* a-SiO2 with an OH site density of 4.1 sites/nm², reaction O-H* + Hf(MeCp)2Me(OMe) → O-Hf(MeCp)2Me* + MeOH (Hf(MeCp)2Me(OMe) = methoxo(methyl)bis(methylcyclopentadienyl)hafnium) at a full inhibitor layer of bis(dimethylamino)dimethylsilane (bound by SiMe2(NMe2)2 + H* → SiC4H12N* + C2H7N; 2.1 per nm²), less one molecule per cell,, 1.45 nm² surface unit cell, gas-phase pressure of 10 Pa: transition-state theory on HSE06-D3(BJ)//r²SCAN+rVV10 (remark: not checked against measurements; one patch of a glass that a learned potential made; the reference layer relaxed to a lower form; the slab has a lower form; with estimated vibrations) log10 of the net rate per site in s⁻¹, ignoring competing reactions (150 °C) -1.2, log10 of the net rate per site in s⁻¹, ignoring competing reactions (250 °C) -1.7, log10 of the net rate per site in s⁻¹, ignoring competing reactions (350 °C) -2.1